Computed values

According to rev-vdW-DF2, the reaction Ru(PF3)* → Ru* + PF3* on Ru(0001) precovered with 5.9 CO per nm² (A = 1.02 nm²) (remark: this method puts whole depositions too far uphill) has a reaction energy with each species adsorbed separately of -0.05 eV.

According to r²SCAN+rVV10//rev-vdW-DF2, the fragmentation of the cyclic adsorbate CH(SiCl₂)CHCHCHCH into Cp and SiCl₂ adspecies on the silicon-terminated (112) facet of tetragonal MoSi₂ (remark: not checked against measurements; the surface itself rearranges) has a reaction energy with each species adsorbed separately of 0.61 eV.

At the optB88-vdW//rev-vdW-DF2 level, scission of surface-bound CHNH into surface-bound CH and NH on the Co/Si termination of CoSi(100) (remark: not checked against measurements) shows a reaction energy with each species adsorbed separately of -0.06 eV.

At the optB88-vdW//r²SCAN+rVV10 level, the reaction C-H* + RuO4 → C-(RuO4·H)* on a-SiO₂ surface terminated by 4.1 Si-CH₃ nm⁻² (supercell area of 1.45 nm²) (remark: not checked against measurements; may include the release of crowding strain; one patch of a glass that a learned potential made; the slab may have a lower form) shows a ΔE_r for forming the adsorbed products from the non-interacting reactants, with the surface annealed of -0.96 eV.